Simulation summary

MgNi3C (space group Pm-3m) by r²SCAN (remark: the magnetic order is undecided) => site magnetic moment (max.) 0.16 Bohr magnetons, saturation magnetic polarisation Js 0.12 T, absolute value of the spin polarization at EF 65 %, E(lowest non-FM order) − E(FM) 1 meV per magnetic atom